When the balanced reaction MoCl4(g) + 4 BH3(g) ⟶ Mo(s) + 2 H2(g) + 4 BH2Cl(g) is calculated with optB88-vdW//rev-vdW-DF2 (remark: this method missed its lab check, putting depositions too far uphill), the E_elec(products) − E_elec(reactants) is -3.02 eV, the reaction free energy at 200 °C with each gas at 1 bar is -3.58 eV, the reaction free energy at 300 °C with each gas at 1 bar is -3.68 eV and the reaction free energy at 400 °C with each gas at 1 bar is -3.78 eV.